CoAl [No. 221] (under [100] uniaxial tensile stress) was studied in r²SCAN (remark: run without spin, though a magnetic state lies lower at the highest stress), where its distance between the Co-Co neighbours that the load stretches most (at 0% tensile strain) equals 2.820 Å, its distance between the Co-Co neighbours that the load stretches most (at 1% tensile strain) equals 2.848 Å, its distance between the Co-Co neighbours that the load stretches most (at 2.5% tensile strain) equals 2.890 Å, its distance between the Co-Co neighbours that the load stretches most (at 5% tensile strain) equals 2.961 Å, its distance between the Co-Co neighbours that the load stretches most (at 7.5% tensile strain) equals 3.031 Å and its distance between the Co-Co neighbours that the load stretches most (at 10% tensile strain) equals 3.102 Å.